DFT results

Calculations on AlYBa2O5 [Imma] (on the lattice of Ba2InAlO5) with DFT-LDA yield a theoretical minimum direct band gap of 2.898 eV.
With DFT-LDA, we obtain for Cd2Zn4S3Se3 [P3m1] a theoretical minimum direct band gap of 0.612 eV.
With GW (G0W0@r²SCAN), we obtain for hexagonal chromium disilicide (at 5 GPa) a theoretical minimum direct band gap of 0.843 eV. Experimentally, CrSi2 (P6222) at ambient pressure has a smallest direct gap of 0.67 eV (optical absorption).
With AM05, we obtain for GaAgMg2Te4 [I-42m] (+1.5% uniaxial strain along [001]) a theoretical minimum direct band gap of 1.235 eV.
Calculations on ordered Zn0.5Cd0.5Se0.25Te0.75 [C2] (on the lattice of Zn2Cd2STe3) with TASK yield a theoretical minimum direct band gap of 2.193 eV.
Calculations on ordered In0.5Ga0.25Al0.25As0.75P0.25 [Cm] with DD-RSH-CAM yield a theoretical minimum direct band gap of 1.312 eV.
Calculations on rhombohedral potassium niobate [R3m] (-0.75% uniaxial strain along [1-100]) with HSE yield a theoretical minimum direct band gap of 4.397 eV.
With DFT-LDA, we obtain for rhombohedral barium titanate (at 8 GPa) a theoretical minimum direct band gap of 1.889 eV. When BaTiO3 (tetragonal, P4mm) at ambient pressure is measured, the smallest direct gap is 3.05 eV (single crystal, 298 K, from k^2 extrapolation, optical absorption edge).